ωB97M-V//ωB97X-D3(BJ) predicts that the gas-phase abstraction Rh(acac)3 + CH3 → Rh(CH3C(O)CHC(CH2)O)(acac)2 + CH4 (acac: acetylacetonate) has an Eckart-barrier tunneling enhancement factor at the highest saddle point at 100 °C of 8.4, an Eckart-barrier tunneling enhancement factor at the highest saddle point at 200 °C of 3.5, an Eckart-barrier tunneling enhancement factor at the highest saddle point at 300 °C of 2.3 and an Eckart-barrier tunneling enhancement factor at the highest saddle point at 400 °C of 1.8.
DFT (r2SCAN) gives an O atom (bonded to 1 Ga and 2 Zn at 1.82 to 1.92 Å) in amorphous mixed oxide of indium, gallium and zinc in the atomic proportions 2:1:3 (melt-quench model no. 7, without defects) (remark: such values missed their lab check; a learned potential made the glass) a ¹⁷O NMR quadrupolar coupling parameter C_Q of -3.15 MHz and an EFG asymmetry parameter η of 0.76.
r²SCAN+rVV10 predicts that a shorted capacitor of polar (Pca21) Hf0.5Zr0.5O2 (111) between Ru(0001) electrodes (6 cation planes thick, ordered alloy, hcp Ru strained to fit the film, abrupt single-domain model, polarization counted from cubic fluorite, with Al in place of the metal of the electrode's first plane at its top interface, at the top electrode) (remark: this method missed its lab check; includes any change in the interface's bonding) has a change in electron barrier height on polarisation reversal (pointing away from the electrode minus towards it) of -0.21 eV and an effective electrode screening length (λ$_{eff}$) of -0.026 angstrom.
hybrid DFT (HSE06) predicts that a silicon-for-boron substitution paired with a boron-site vacancy in BN in F$\bar{4}$3m (charge +1, spin 3/2, about Cs symmetry, nucleus: N with 3 B at 1.52 to 1.53 Å, 2.85 Å from the atom with the most spin, mean of 2 alike) has an isotropic part of the nitrogen-14 hyperfine tensor of 15.5 MHz, an axial part b of the ¹⁴N hyperfine interaction (A∥ = a$_{iso}$ + 2b) of 12.2 MHz, a ¹⁴N quadrupole coupling constant e²qQ/h of 2.96 MHz, an EFG asymmetry parameter η of 0.05, a N↑ − N↓ in the atom's Voronoi cell of 0.695 electrons and a PAW-sphere s spin population of the atom of 0.025 electrons.
hybrid DFT (HSE06) gives a regular N atom near the interface of Si$_4$O$_5$N$_2$ on Si(001) (0.6 Å into the Si from interface 1, total charge +1, reaction: H in a bond of the channel → H on the interface's N) (remark: one path at one site in one model; not checked against measurements) a forward activation energy of 1.39 eV.
r²SCAN+rVV10 gives Al,Ta:Hf$_{0.5}$Zr$_{0.5}$O$_2$, orthorhombic Pbcn, 6.25% Al + 6.25% Ta on cation sites (polar-phase (001) in-plane lattice, ε$_∥$ = -2%, this phase in its lowest-energy epitaxial orientation, single quasirandom Hf$_{14}$Zr$_{14}$Al$_2$Ta$_2$O$_{64}$ supercell) an effective coordination of Al atoms of 5.9, a mean bond length of aluminum atoms of 1.949 angstrom, an effective coordination of Hf atoms of 5.7, a mean bond length of hafnium atoms of 2.074 angstrom, an effective coordination of Zr atoms of 5.8 and a mean bond length of zirconium atoms of 2.092 angstrom.
HSE06 (partly with r²SCAN force constants) + T-matrix and Boltzmann transport gives the O vacancy in monoclinic ZrO$_2$ in P2$_1$/c (O site with CN = 3, uncharged, mean over directions) (remark: the same calculation in r2SCAN missed its lab check; the change in the bonds probably reaches beyond the atoms calculated; the host's anharmonic force constants fit less well than usual; a lower structure may have been missed; this charge state may not be the stable one) a defect density required to reduce the lattice thermal conductivity by 10% at 300 K of 1e+20 per cm³.
r²SCAN ΔSCF on r²SCAN+rVV10 geometries gives a Cl atom (bonded to 3 Cu of the surface; one of 3 alike) of reacted BiCl3 (split into Bi (on Cu) and 3 × Cl (on Cu)) on clean (111) surface of copper (surface coverage 1.14 nm⁻²) (remark: its lab check passed, but had no case like this; other products may be lower) a Cl 2p3/2 binding energy (referenced to the Fermi level, calibrated to one measured line) of 198.32 eV.
PBE0-D3(BJ)/SMD//B3LYP-D4 predicts that the cleavage of the Hf–O bond by aqueous HF$_2$⁻ in the Hf(OH)$_3$-OHf(OH)$_3$ cluster model of HfO$_2$ (6 additional explicit waters, etchant concentration 1 mol/L, via initial coordination of the entering group to the metal) (remark: this method missed its lab check; the metal has fewer neighbors than in many solids, so may react far more easily than its film; the metal may hold too few waters; ωB97M-V's barriers on metals are below measured ones; forms with a further bridge, which can be much lower, were left out) has a free energy of activation ΔG$_{act}$ (25 °C, max. rise from reactants or any prior minimum) of 58.6 kJ/mol and a log10 of the pseudo-first-order Eyring rate constant per bond in s⁻¹ at 25 °C and 1 mol/L etchant of 2.5.
harmonic transition-state theory on RPBE//rev-vdW-DF2 predicts that SiI$_3$CH$_2$CHCH$_2$_ad → CH$_2$CHCH$_2$_ad + SiI$_3$_ad on NiSi(010) (Ni/Si-term., b < a < c) (remark: only an estimate, as no saddle converged) has a log10 k$_f$(200 °C) in s⁻¹ of 4.7, a log10 k$_f$(300 °C) in s⁻¹ of 6.4, a log10 k$_f$(400 °C) in s⁻¹ of 7.5 and a log10 of the reaction probability per gas-surface collision at 300 °C of -9.5.
r²SCAN+rVV10 gives a free-standing (001) slab of polar orthorhombic (Pca21) ZrO$_2$ with 6 cation layers (P along c, 1×2 supercell, 2 × (OH⁻ on the P+ face, H⁺ on the P− face), 1 Nb_Zr and 1 N_O per 53 Å² cell, dopants in the surface cation layer of the P− face) (remark: not checked against measurements; sensitive to the arrangement of H) a change in vacuum-level offset upon doping (positive-polarization face minus negative-polarization face) of -1.07 eV.
r²SCAN with half a core hole gives an O atom (neighbours Zn at 1.89 Å (which has 4 O), Ga at 1.90 Å (5 O), Zn at 1.94 Å (4 O); 3.5 Å from the defect) at an O vacancy (charge 0; the missing O was bonded to 1 Ga and 3 Zn; nearest metals Zn at 1.6 Å, Ga at 1.6 Å, Zn at 2.4 Å, Zn at 2.4 Å and Ga at 3.2 Å) in gallium zinc oxide (amorphous, 1 Ga per 5 Zn) (smeared by 1 eV, energy axis anchored to the peak position measured for ZnO) (remark: such values missed their lab check; a learned potential made the glass) a photon energy at which the O K-edge absorption cross section first reaches 0.25 Mb of 531.56 eV, a normalized first moment of the O K-edge XAS spectrum over 528–548 eV of 539.11 eV, an energy position of peak 1 of 4 in the O K-edge X-ray absorption near-edge structure of 536.4 eV, a hν at the 2nd of 4 O K-edge absorption maxima of 539.7 eV, an O K-edge absorption peak energy (3rd of 4 peaks) of 542.4 eV and an oxygen K-edge absorption peak energy (4th of 4 peaks) of 546.8 eV.
optB88-vdW//rev-vdW-DF2 predicts that CH$_3$CH$_2$OH* → CH$_3$CHOH* + H* on Ru(0001) precovered with 11.8 F/nm² (cell cross-section 1.02 nm^2) (remark: the same calculation in rev-vdW-DF2 missed its lab check on clean surfaces' barriers) has an activation barrier relative to the adsorbed reactant of 1.92 eV.
hybrid DFT (HSE06) gives a hafnium-for-aluminum substitution paired with a lanthanum-for-aluminum substitution in α-Al$_2$O$_3$ in R$\bar{3}$c (most stable configuration of each charge state) (remark: not checked against measurements) a relaxation volume in charge state +1 with the Fermi level at the valence band maximum of 28.4 Å3, a relaxation volume (charge state +1, electron reservoir at the CBM) of 36.6 Å3, a gradient of formation energy against tensile biaxial strain, (001) plane, charge +1, p-type limit (E$_F$ at VBM) of -812 meV/% and a strain sensitivity of the charged-state formation energy at the VBM, q = +1, uniaxial tensile stress along [100], signed per unit tensile strain of -284 meV/%.
a mean-field microkinetic model on r²SCAN+rVV10//rev-vdW-DF2 (worse than guessing on published processes) gives thermal ALD of MoSi2 on Si-terminated hexagonal MoSi2(10-11) from MoOCl4, then SiH3Cl (doses: 10 Pa for 2 s then 100 Pa for 10 s, with 5 s purges) (remark: this model missed its lab check; some by-products' volatility is assumed; saturation is unsure, as dense layers rebuild the surface; no growth of MoSi2, with solid SiO2 favoured; that may be false, as this functional puts deposition too far uphill; the amount may depend on the film's assumed reach; not yet steady) a net per-cycle Mo growth at 200 °C of -0.0076 atoms/nm² and a net per-cycle Si growth at 200 °C of -0.017 atoms/nm².
r²SCAN+rVV10//rev-vdW-DF2 gives SiH3SiH2 adsorbed on Si-terminated tetragonal WSi2(112) precovered with 16.9 F per nm² (1.24 nm² cell) (remark: the same calculation in rev-vdW-DF2 missed its lab check on clean surfaces; the surface itself rearranges; the layer rearranges into a lower form than its reference; may include a further rebuilding of the surface) a formation energy ΔE$_f$ with respect to gaseous SiH$_4$ and H$_2$ of 0.43 eV and a change in adsorbate binding energy from the clean surface (positive = weakened, negative = strengthened) of 1.44 eV.
hybrid DFT (HSE06) predicts that a Zr atom (bonded to 6 O at 2.09 to 2.22 Å; 2.2 Å from the defect's centre; 2.6 Å into the amorphous ZrO2 from the interface) at an O vacancy (charge -1; spin moment 1 μB; 1.9 Å into the amorphous ZrO2 from the interface) in a stack of all-amorphous ZrO$_2$-on-Al$_2$O$_3$ stack (remark: one small model of the interface) has a ground-state IAO charge of Zr of 1.44 e.
r²SCAN-D4/SMD//B3LYP-D4 with no outer waters predicts that the aqueous conversion of [Ti(C4H4O6)(H2O)4]⁺ (octahedral, doublet, ligand bound by 1 alcohol O and 1 carboxyl O, protonated at alcohol O and carboxyl O) to [Ti(C4H5O6)(OH)(H2O)4]⁺ (octahedral, doublet, ligand bound by 1 carboxyl O, protonated at alcohol O ×2 and carboxyl O) (balanced by liquid water; ligand, in any protonation state: L-tartrate) (remark: not checked against measurements) has a ΔG°(25 °C) of 23.3 kJ/mol.
hybrid DFT (HSE06) gives a lithium-for-gallium substitution paired with a silicon-for-gallium substitution in β-Ga$_2$O$_3$ in C2/m (charge +1, spin 1, on the Ga site with 4 O at a mean 1.84 Å and the Ga site with 4 O at a mean 1.84 Å, about C1 symmetry, nucleus: Si with 4 O at 1.61 to 1.67 Å, part of the defect, 3.52 Å from the atom with the most spin) (remark: the isotropic part lacks core polarization) an A$_{iso}$(²⁹Si) of 0.11 MHz and an axial spin-dipolar term b of the ²⁹Si A-tensor (A∥ = a$_{iso}$ + 2b) of -0.19 MHz.
HSE06 (relaxed in HSE06) predicts that an interstitial O2 molecule in amorphous In-Ga-Zn oxide (In:Ga:Zn = 2:1:2) (at a site beside a void where it rests at charge 0 as a triplet O2 molecule, with O bonded to no metal, and O bonded to no metal) (remark: a learned potential made the glass; not checked against measurements, and a related check on crystals missed; one site in one model) has a (2-/1-) thermodynamic transition level below the conduction band edge of 1.07 eV.
r²SCAN-D4//ωB97X-D3(BJ) predicts that gas-phase HCl activation by RuCl4 through oxidative addition to yield RuHCl5 (remark: the same calculation in ωB97M-V missed its lab check on transition metals' reaction enthalpies; a ground state's spin is unsure; spin-contaminated; a species has a lower, rearranged form) has a ΔH of reaction at 298 K of 131.6 kJ/mol.
hybrid DFT (HSE06) predicts that interstitial O near the interface of Al2SiO5 on GaN(0001) (1.3 Å into the amorphous Al2SiO5 from interface 2, the N face, (000-1), of GaN against Al2SiO5, bonded to 2 Al + 1 Si at charge +2, bonded to 3 Al at charge -2) (remark: one site in one model; the defect moves or rebonds away from this site; its depth differs with its charge; this method missed its lab check) has an effective Hubbard correlation energy U of the defect at charge 0 of 2.58 eV.
optB88-vdW//rev-vdW-DF2 predicts that the Ir(hfac)(CO)$_2$* → Ir(hfac)(CO)* + CO* step on an iridium(111) surface precovered with 23.0 boron atoms per nm² (1.61 nm² cell, hfac: hexafluoroacetylacetonate) (remark: the same calculation in rev-vdW-DF2 missed its lab check on clean surfaces' barriers; the layer has a lower arrangement that the search missed; the surface itself rearranges; the layer rearranges into a higher form than its reference, and a lower one may exist; the search may have missed a lower arrangement of the layer) has an E$_{TS}$ − E(gas-phase reactant) of -2.94 eV and a transition-state energy relative to that on the clean surface, both referenced to the gas phase of -0.40 eV.
r²SCAN ΔSCF on r²SCAN+rVV10 geometries gives a Hf atom (bonded to 2 H and 12 C) of intact adsorbed HfCp2Me2 on dehydrated a-SiO$_2$ surface carrying free OH groups (1.4 per nm²) alongside strained, exposed Si atoms (surface coverage 0.69 nm⁻²) (remark: not checked against measurements; one small patch, and a learned potential made the glass; the surface is metastable, as it has a lower form; partly dissociated, with a bond stretched by over 18%; at best metastable, as a reacted form is lower; less sure for a transition metal in a compound) a core-level Hf 4f7/2 binding-energy shift (relative to Hf bonded to 12 C in gaseous HfCp2Me2) of 1.89 eV, an initial-state part of the Hf 4f7/2 shift (relative to Hf bonded to 12 C in gaseous HfCp2Me2) of 2.59 eV and a final-state (screening) part of the Hf 4f7/2 shift (relative to Hf bonded to 12 C in gaseous HfCp2Me2) of -0.70 eV.